First-principles data

## cubic Mn4WTi (F-43m)
r2SCAN-L results
density of states within about 0.2 eV of the Fermi energy: 1.569 states/eV per atom

## monoclinic Rh5Ge (C2/m), at 3 gigapascals
DFT (PBEsol) results
density of states within about 0.2 eV of the Fermi energy: 1.133 states/eV per atom

## PtSi4 (Ccce)
r2SCAN meta-GGA results
density of states within about 0.2 eV of the Fermi energy: 0.078 states/eV per atom

## tetragonal Bi2AsSeCl (I-4m2), at 0.5 gigapascals
DFT (PBEsol) results
density of states within about 0.2 eV of the Fermi energy: 0.120 states/eV per atom

## tetragonal AlCuCoRu (P4mm), under +1.5% shear between [001] and [110]
r2SCAN meta-GGA results
density of states within about 0.2 eV of the Fermi energy: 0.728 states/eV per atom
average electron speed at the Fermi level: 3.247 10⁵ m/s
degree of spin polarisation around E_F: -63.55 %
largest single-site spin moment (m_max): 1.404 Bohr magnetons
elastic strain energy: 1.253 meV atom⁻¹
τ_shear: 2.193 GPa

## monoclinic AlGa2Co6 (C2/m)
r2SCAN meta-GGA results
density of states within about 0.2 eV of the Fermi energy: 0.620 states/eV per atom
degree of spin polarisation around E_F: -56.87 %
largest single-site spin moment (m_max): 1.730 Bohr magnetons

## tetragonal Ni2PdRhSi2 (P4mm)
DFT (PBEsol) results
density of states within about 0.2 eV of the Fermi energy: 0.336 states/eV per atom

## monoclinic W2NbTiC3 (Cm)
DFT (PBEsol) results
density of states within about 0.2 eV of the Fermi energy: 0.291 states/eV per atom

## Sc3Cu4 (I4/mmm)
DFT (PBEsol) results
density of states within about 0.2 eV of the Fermi energy: 0.730 states/eV per atom
degree of spin polarisation around E_F: 35.31 %
Hill shear modulus: 39.62 GPa
Hill-averaged Young's modulus: 104.0 GPa
elastic tensor component C11: 126.0 GPa
elastic tensor component C12: 86.61 GPa

## I (I4/mmm), at 2 GPa
PBEsol+D3(BJ) results
density of states within about 0.2 eV of the Fermi energy: 0.450 states/eV per atom
average electron speed at the Fermi level: 13.24 10⁵ m/s

## tetragonal Al2NiRh4Cr (P4/mmm), in the unit cell of CrRh4NiGa2
DFT (PBEsol) results
remark: doubtful
density of states within about 0.2 eV of the Fermi energy: 1.313 states/eV per atom
degree of spin polarisation around E_F: 17.56 %

## monoclinic Zn6AgRuSr2 (C2/m)
HSE12s results
density of states within about 0.2 eV of the Fermi energy: 0.341 states/eV per atom

## Sn2GeTe6 (P-3m1)
vdW-DF3-opt1 results
density of states within about 0.2 eV of the Fermi energy: 0.587 states/eV per atom

## hexagonal Al3Cu2Gd (P6/mmm)
DFT (PBEsol) results
density of states within about 0.2 eV of the Fermi energy: 0.323 states/eV per atom
degree of spin polarisation around E_F: -16.57 %
Hill shear modulus: 72.71 GPa
Hill-averaged Young's modulus: 177.0 GPa
elastic tensor component C11: 185.7 GPa
elastic tensor component C12: 52.82 GPa

## tetragonal Al8Nb (I4/mmm)
optB88-vdW results
density of states within about 0.2 eV of the Fermi energy: 0.576 states/eV per atom

## monoclinic SnLa4PTe2 (P2/m)
BEEF-vdW results
density of states within about 0.2 eV of the Fermi energy: 0.420 states/eV per atom

## tetragonal Ir2RuNb (P4/mmm)
HSE12 results
density of states within about 0.2 eV of the Fermi energy: 0.325 states/eV per atom
average electron speed at the Fermi level: 8.711 10⁵ m/s

## orthorhombic AlIn2AsSb2 (F222), +2% uniaxial strain parallel to [001]
r2SCAN meta-GGA results
density of states within about 0.2 eV of the Fermi energy: 0.386 states/eV per atom
elastic strain energy: 2.571 meV atom⁻¹
uniaxial stress (+ tensile, − compressive): 1.628 GPa

## orthorhombic TiSe (Pnma), -3.6% (001) biaxial strain
LAK results
density of states within about 0.2 eV of the Fermi energy: 0.461 states/eV per atom

## trigonal Ga2Co2Se5 (P-3m1)
rVV10+SOC results
density of states within about 0.2 eV of the Fermi energy: 0.256 states/eV per atom
largest single-site spin moment (m_max): 1.025 Bohr magnetons
maximum on-site orbital magnetic moment (absolute value): 0.072 Bohr magnetons

## cubic Ir6Y2B (Fm-3m), +2% (001) biaxial strain
r2SCAN meta-GGA results
density of states within about 0.2 eV of the Fermi energy: 0.447 states/eV per atom
mean in-plane normal stress in the tension-positive convention: 7.226 GPa

## Re3Ir (Pm-3m), -1% biaxial strain in the (001) plane
HSE12 results
density of states within about 0.2 eV of the Fermi energy: 0.442 states/eV per atom
average electron speed at the Fermi level: 8.932 10⁵ m/s

## monoclinic Mo2Ge3 (C2/m)
r2SCAN meta-GGA results
density of states within about 0.2 eV of the Fermi energy: 0.418 states/eV per atom

## hexagonal PbInSb (P6_3mc), -3% (0001) biaxial strain
r2SCAN+rVV10 results
density of states within about 0.2 eV of the Fermi energy: 0.370 states/eV per atom

## monoclinic PbGaZn4Ag2Ba2 (C2), uniaxially strained by -2.4% along [010], zero transverse strain
SOGGA results
density of states within about 0.2 eV of the Fermi energy: 0.448 states/eV per atom
elastic strain energy: 3.294 meV atom⁻¹
uniaxial stress (+ tensile, − compressive): -1.975 GPa

## cubic AlCaF6 (Fm-3m)
DFT (PBEsol) results
density of states within about 0.2 eV of the Fermi energy: 1.375 states/eV per atom

## orthorhombic Cr3C2 (Cmcm)
r2SCAN meta-GGA results
density of states within about 0.2 eV of the Fermi energy: 0.690 states/eV per atom

## cubic Ni5V (F-43m)
HSE06 hybrid DFT results
density of states within about 0.2 eV of the Fermi energy: 0.500 states/eV per atom

## Y6FeBi2 (P-62m)
DFT-LDA results
density of states within about 0.2 eV of the Fermi energy: 1.070 states/eV per atom
largest single-site spin moment (m_max): 0.000 Bohr magnetons

## CsCl-type CdLa (Pm-3m)
r2SCAN+SOC results
density of states within about 0.2 eV of the Fermi energy: 1.306 states/eV per atom
average electron speed at the Fermi level: 2.876 10⁵ m/s

## hexagonal AlGaPd2Cd4 (P-6m2)
HSE06 hybrid DFT results
density of states within about 0.2 eV of the Fermi energy: 0.184 states/eV per atom

## monoclinic Al4Cu2Pt (C2/m)
r2SCAN+rVV10 results
density of states within about 0.2 eV of the Fermi energy: 0.338 states/eV per atom